{"formula": "Ga4N3As", "sg": "P3m1", "case": "-1.5% biaxial strain in the (10-10) plane", "xc": "HSE12", "N(E) within ~0.2 eV of EF [states/eV per atom]": 0.043}
{"formula": "Ta2Nb4C3N3", "sg": "P3m1, #156", "xc": "DFT-PBEsol", "volume [Å³ per atom]": 11}
{"formula": "vanadium monoselenide", "sg": "P-6m2, #187", "case": "lattice parameters set to TiSe values", "xc": "DFT-r2SCAN", "N(E) within ~0.2 eV of EF [states/eV per atom]": 1.034, "average Fermi velocity [10⁵ m/s]": 2.626}
{"formula": "Ge3Si2C", "sg": "P3m1, #156", "case": "(11-20) in-plane biaxial strain of +1.6%", "xc": "DFT-r2SCAN", "lattice parameter a [angstrom]": 3.755, "cell length c [angstrom]": 9.258, "crystallographic density Dx [g/cm³]": 4.254, "mean nearest-neighbour (NN) spacing [angstrom]": 2.172, "shortest Ge nearest-neighbour distance [angstrom]": 2.225, "distance from germanium to the furthest atom in its first coordination sphere [angstrom]": 2.466}